DFT results

| compound | space group | system | functional | remark | result | lab value |
|---|---|---|---|---|---|---|
| AlN | F-43m | (110) surface, 15.5 Å film | RPBE | doubtful: it includes the strain energy of another functional's geometry | specific surface energy 2.12 J/m^2 | - |
| C | Fd-3m | (110) surface, 6.3 Å film, hydrogen-capped | DFT-PBEsol | - | computed bandgap 2.29 eV | bulk C (diamond, Fd-3m): band gap = 5.5 eV (300 K) |
| Al2GaAs3 | P3m1 | point defect Si_Ga (site 2 of 2), 1 in 8 | DFT-PBE | - | length of lattice vector a 4.060 angstrom; c 19.96 angstrom; mean dopant–neighbour distance over the 4 closest atoms 2.437 angstrom; per-atom volume change ΔV/V_0 0.113 % | - |
| In3PAsSb | P3m1 | (11-20) surface, 6.5 Å film | DFT-PBEsol | - | average nearest-neighbor distance ⟨d_NN⟩ 2.618 angstrom; film thickness (nucleus to nucleus) 5.259 angstrom; shortest interatomic contact 2.517 angstrom | - |